Simulation summary

amorphous Si3N4 with 4.3 NH2 and 4.3 NH per 100 Å² of surface, (tert-butyl)phosphine adsorbed, lateral cell area: 1.16 nm² by transition-state theory on rev-vdW-DF2//r²SCAN+rVV10 (remark: not checked against measurements; one patch of a glass that a learned potential made; the slab has a lower form) → molecular desorption activation energy from the local Arrhenius slope at 250 °C 0.36 eV, log10 of the first-order rate constant for molecular desorption in s⁻¹ at 150 °C 11.9, log10 of the first-order rate constant for molecular desorption in s⁻¹ at 250 °C 12.7
clean W(110), bis(cyclopentadienyl)dimethylhafnium adsorbed on a full inhibitor layer of bis(dimethylamino)dimethylsilane (bound by SiMe2(NMe2)2 → SiC4H12N* + C2H6N*; 1.3 per nm²), less one molecule per cell,, lateral cell area: 1.48 nm² by transition-state theory on optB88-vdW//r²SCAN+rVV10 (remark: not checked against measurements; with estimated vibrations) → molecular desorption activation energy from the local Arrhenius slope at 250 °C 1.66 eV, log10 of the first-order rate constant for molecular desorption in s⁻¹ at 150 °C 0.5, log10 of the first-order rate constant for molecular desorption in s⁻¹ at 250 °C 4.3, log10 of the first-order rate constant for molecular desorption in s⁻¹ at 350 °C 6.8
amorphous SiO2 with a methylated surface, used as a model of SiOCH, having 2.8 Si-CH3 and 1.4 OH per square nanometer, bis(cyclopentadienyl)ruthenium adsorbed on a full inhibitor layer of bis(dimethylamino)dimethylsilane (bound by SiMe2(NMe2)2 + H* → SiC4H12N* + C2H7N; 0.7 per nm²), lateral cell area: 1.45 nm² by transition-state theory on HSE06-D3(BJ)//r²SCAN+rVV10 (remark: not checked against measurements; one patch of a glass that a learned potential made; the slab may have a lower form; with estimated vibrations) → molecular desorption activation energy from the local Arrhenius slope at 250 °C 0.60 eV, log10 of the first-order rate constant for molecular desorption in s⁻¹ at 150 °C 9.1, log10 of the first-order rate constant for molecular desorption in s⁻¹ at 250 °C 10.5, log10 of the first-order rate constant for molecular desorption in s⁻¹ at 350 °C 11.4
bare Ru(0001), HfCl4 adsorbed on a full inhibitor layer of pentanenitrile (bound by BuCN → C5H8N* + ½ H2; 2.5 per nm²), less one molecule per cell,, 1.57 nm² cell by transition-state theory on rev-vdW-DF2//r²SCAN+rVV10 (remark: not checked against measurements; with estimated vibrations) → molecular desorption activation energy from the local Arrhenius slope at 250 °C 2.98 eV, log10 of the first-order rate constant for molecular desorption in s⁻¹ at 150 °C -17.9, log10 of the first-order rate constant for molecular desorption in s⁻¹ at 250 °C -11.1, log10 of the first-order rate constant for molecular desorption in s⁻¹ at 350 °C -6.5
amorphous Al2O3 with 7.2×10¹⁴ OH/cm², MoO2Cl2 adsorbed on a full inhibitor layer of isopropanol (bound by iPrOH + OH* → C3H7O* + H2O; 3.6 per nm²), less one molecule per cell,, lateral cell area: 1.11 nm² by transition-state theory on HSE06-D3(BJ)//r²SCAN+rVV10 (remark: not checked against measurements; one patch of a glass that a learned potential made; the slab has a lower form; with estimated vibrations) → molecular desorption activation energy from the local Arrhenius slope at 400 °C 1.32 eV, log10 of the first-order rate constant for molecular desorption in s⁻¹ at 250 °C 5.2, log10 of the first-order rate constant for molecular desorption in s⁻¹ at 400 °C 8.1, log10 of the first-order rate constant for molecular desorption in s⁻¹ at 550 °C 9.9
amorphous HfO2 with 6.7×10¹⁴ OH/cm², tetrakis(tert-butoxo)hafnium adsorbed on a full inhibitor layer of acetylacetone (enol) (bound by Hacac + OH* → C5H7O2* + H2O; 3.3 per nm²), lateral cell area: 1.19 nm² by transition-state theory on optB88-vdW//r²SCAN+rVV10 (remark: not checked against measurements; crowded by its periodic images; one patch of a glass that a learned potential made; with estimated vibrations) → molecular desorption activation energy from the local Arrhenius slope at 250 °C 1.35 eV, log10 of the first-order rate constant for molecular desorption in s⁻¹ at 150 °C 4.7, log10 of the first-order rate constant for molecular desorption in s⁻¹ at 250 °C 7.8, log10 of the first-order rate constant for molecular desorption in s⁻¹ at 350 °C 9.9